Simulation summary

compound; system; method; reacting C-H distance at the transition state [Å]; reacting H-Ru distance at the transition state [Å]; reacting C-Ru distance at the transition state [Å]
Ru (0001), bare; "reaction Ru(dmbd)(CO)3 → C9H9O3Ru* + H* (by C-H scission; Ru(dmbd)(CO)3 = tricarbonyl(2,3-dimethylbutadiene)ruthenium) at a full inhibitor layer of acetic acid (bound by AcOH → C2H3O2* + ½ H2; 7.6 per nm²), less one molecule per cell,, 1.57 nm² supercell"; r2SCAN+rVV10; 1.91; 1.84; 3.29